Within DFT (LDA), cubic Ta3Nb4Mo (space group Im-3m, No. 229) (remark: doubtful: it includes the strain energy of another functional's geometry) is found to have an energy of mixing from Ta3Mo5 and Ta3Nb5 in the Im-3m structure of 9.435 meV/atom.